{"formula": "H2O2_ads on platinum (111)", "xc": "r2SCAN+rVV10//rev-vdW-DF2", "remark": "the same calculation in rev-vdW-DF2 missed its lab check on binding energies; some starts fell apart, so it may be short-lived", "adsorption Gibbs free energy ΔG_ads(T, p) at T = 200 °C and p = 10 Pa, harmonic approximation [eV]": 0.45, "adsorption Gibbs free energy ΔG_ads(T, p) at T = 300 °C and p = 10 Pa, harmonic approximation [eV]": 0.67, "adsorption Gibbs free energy ΔG_ads(T, p) at T = 400 °C and p = 10 Pa, harmonic approximation [eV]": 0.89}
{"formula": "a-Al2O3 with W(110) top and bottom electrodes", "case": "W atom (bonded to 1 O at 2.16 Å, 8 W at 2.62 to 3.22 Å and 1 Al at 3.06 Å; in the electrode's outer plane) in a stack", "xc": "DFT (r2SCAN)", "remark": "one small model of the interface; the stack has a lower, rebuilt form", "net atomic charge of W from Bader analysis of the ground state [e]": 0.02}
{"formula": "θ-Al2O3", "case": "nearest-neighbor V_O–Ga_Al pair, charge -1, spin 1/2, on the Al site with 4 O at a mean 1.77 Å and the O site with 3 Al at a mean 1.79 Å, about C1 symmetry, nucleus: O with 4 Al at 1.79 to 2.03 Å, 2.03 Å from the atom with the most spin", "xc": "hybrid DFT (HSE06)", "¹⁷O isotropic hyperfine coupling constant [MHz]": -63.7, "A_dip(¹⁷O) (A∥ = A_iso + 2A_dip) [MHz]": -5.55, "oxygen-17 quadrupole coupling constant (QCC) [MHz]": -1.29, "quadrupolar asymmetry parameter ηQ": 0.31, "integrated spin magnetization in the atom's Voronoi volume [electrons]": 0.052, "net s-electron spin within the atom's projector augmented-wave sphere [electrons]": 0.007}
{"formula": "amorphous Ga-Zn mixed oxide with a molar Ga-to-Zn ratio of 1:5", "case": "O atom (neighbours Zn at 1.93 Å (which has 4 O), Zn at 1.93 Å (4 O), Zn at 1.93 Å (4 O); 3.76 Å from the defect) at an O vacancy holding one H (charge +1; as H on metal; the missing O was bonded to 1 Ga and 2 Zn; nearest metals Ga at 1.7 Å, Zn at 1.9 Å, Zn at 2.1 Å, Ga at 3.2 Å and Zn at 3.2 Å)", "xc": "r2SCAN ΔSCF", "remark": "not checked against measurements; a learned potential made the glass; without the cell's charged background, about 0.2 eV higher per unit of positive charge", "O 1s XPS binding energy shift vs. the mean over O atoms in the defect-free film [eV]": -0.62}
{"formula": "α-quartz SiO2", "sg": "P3221", "case": "nearest-neighbor V_Si–Zr_Si pair, total magnetization (μB): 1 for q = -1, 0 for q = -2", "xc": "DD-r2SCAN", "remark": "the same atoms are lower as another defect; it has rearranged away from the named sites; such values missed their lab check", "reorganisation energy λ for q = -1, starting at the q = -2 equilibrium geometry [eV]": 1.79, "SHR in charge state -1, from the geometry of charge state -2": 47, "effective harmonic phonon energy of the q = -1 potential energy curve in the -1/-2 configuration coordinate diagram [meV]": 33, "reorganisation energy λ for q = -2, starting at the q = -1 equilibrium geometry [eV]": 1.85, "SHR in charge state -2, from the geometry of charge state -1": 43, "effective harmonic phonon energy of the q = -2 potential energy curve in the -1/-2 configuration coordinate diagram [meV]": 37}
{"formula": "interstitial O atom in the vicinity of the a-HfO2/a-InGa3Zn2O8 interface", "case": "2.5 Å into the amorphous HfO2 from interface 1, bonded to 2 Hf + 1 O at charge +2, bonded to 3 Hf + 1 Zn at charge -2, Fermi level at the VBM of amorphous InGa3Zn2O8, against O2 molecules", "xc": "DFT (r2SCAN)", "remark": "one site in one model; includes a wider rearrangement of the stack; the defect moves or rebonds away from this site; not checked against measurements", "formation energy of the -2 charge state [eV]": 3.75}
{"formula": "two-dimensional MoS2 monolayer", "case": "one impact of a neutral 75 eV Ar atom, normal-incidence trajectory aimed 0.1 Å off the highest atom (S), 0.10 Å from S at the top and 1.73 Å from Mo at depth 1.6 Å below the top, slab at 0 K, at the moment the force on the projectile is greatest", "xc": "PBEsol on r2SCAN geometries", "remark": "not checked against measurements; one trajectory, not a mean", "relative potential energy (reference: substrate at rest, projectile far from the surface) [eV]": 33.49}
{"formula": "rock-salt MgO", "case": "nearest-neighbor V_Mg–Sc_Mg pair, charge +1, spin 1, about C2v symmetry, nucleus: Mg with 6 O at 2.00 to 2.23 Å, 2.23 Å from the atom with the most spin, mean of 2 alike", "xc": "hybrid DFT (HSE06)", "remark": "HSE06, which gave the structure, may spread the hole too far; the isotropic part lacks core polarization", "²⁵Mg isotropic hyperfine coupling constant [MHz]": 2.82, "anisotropic ²⁵Mg hyperfine coupling constant b (A∥ = a + 2b) [MHz]": -0.40}
{"formula": "AlSb", "sg": "F-43m", "case": "(111)-oriented surface, stepped cleavage, slab 21.4 Å thick, in-plane lattice vectors of 8.73 and 8.73 Å at 60° to each other, top aluminum atom of one face", "xc": "DFT (r2SCAN)", "remark": "the clean faces are a reconstruction, which may need heat to form; may depend on the slab's thickness", "Bader effective charge Q [e]": 1.30, "d_min(Al-Sb) [Å]": 2.679}
{"formula": "the aqueous cleavage of the Si-Br bond of Si(SiH3)3-Br (a cluster model of silicon after a halogen's etch) by water", "case": "4 further explicit waters, in pure water, associative path", "xc": "ωB97M-V/C-PCM//B3LYP-D4", "remark": "this method missed its lab check", "Gibbs free energy of the reactant complex relative to the separated reactants at 25 °C [kJ mol⁻¹]": 26.3, "ΔG(INT) vs. separated reactants (adduct, 25 °C) [kJ mol⁻¹]": 11.1, "ΔG of the product complex vs. separated reactants (25 °C) [kJ mol⁻¹]": -0.8}
{"formula": "4H-SiC", "case": "complex of a vanadium-on-silicon substitution and a phosphorus-on-silicon substitution, 4H polytype, charge 0, spin 1, on the quasi-cubic site of Si and the quasi-cubic site of Si, about C1 symmetry, nucleus: Si with 4 C at 1.85 to 1.90 Å, 3.04 Å from the atom with the most spin", "xc": "DD-PBE0 on HSE06 geometries", "integrated spin magnetization in the atom's Voronoi volume [electrons]": 0.008}
{"formula": "CH3CHI adsorbed on Ir(111) precovered with 7.8 CO per nm²", "case": "1.03 nm² cell", "xc": "RPBE//rev-vdW-DF2", "remark": "the same calculation in rev-vdW-DF2 missed its lab check on clean surfaces; the layer rearranges into a higher form than its reference, and a lower one may exist; an adsorbed state may be short-lived", "formation energy E_f with respect to gaseous CH4, HI and H2 [eV]": 3.54}